First-principles data

SrZrAg₂ in #123 by PET-OMat-S (machine-learned potential) => ΔEf -0.1 eV atom⁻¹
HfO2 in Pca21 by TPSS (remark: doubtful: it includes the strain energy of another functional's geometry) => ΔEf -3.6 eV atom⁻¹ [measured: HfO2 (monoclinic, P21/c): formation enthalpy -1144 kJ/mol]
CsLi₂BiBr₆ in #148 by PET-MAD-S 1.6 (machine-learned potential) => ΔEf -1.6 eV atom⁻¹
ZnCu₂SiS₄ in #31 by GGA-PBEsol => ΔEf -0.6 eV atom⁻¹
TaPt₂S₅Te in #8 by r2SCAN+D3(BJ)-ATM => ΔEf -0.6 eV atom⁻¹
GaInS₂ in #160 by PET-OMAD-S (machine-learned potential) => ΔEf -0.4 eV atom⁻¹
FeCo₂Ga₄ in #139 by BEEF-vdW => ΔEf -0.2 eV atom⁻¹
CaMgSbCl in #166 by rVV10 => ΔEf -1.4 eV atom⁻¹
HfAuNiZn in #216 by PET-OMat-S (machine-learned potential) => ΔEf -0.4 eV atom⁻¹
Ta₂ZrMoP₄ in #156 by r2SCAN+SOC => ΔEf -1.0 eV atom⁻¹
Cu₂Ni₂AgAuIn₄ in #8 by GGA-PBEsol => ΔEf -0.1 eV atom⁻¹
Zr2N2O in C2/m by r2SCAN+D3(BJ) => ΔEf -2.4 eV atom⁻¹
CuPSe in #62 by OFR2 (remark: doubtful: it includes the strain energy of another functional's geometry) => ΔEf -0.2 eV atom⁻¹
Sn₂STe₃ in #164 by LDA (remark: doubtful: it includes the strain energy of another functional's geometry) => ΔEf -0.1 eV atom⁻¹
Hg₂Zn₃SSe₄ in #160 by r2SCAN+SOC => ΔEf -0.6 eV atom⁻¹
W2N in Pnnm by r²SCAN => ΔEf -0.1 eV atom⁻¹ [measured: W2N (face-centred cubic, Fm-3m): formation enthalpy -17.2 kcal/mol]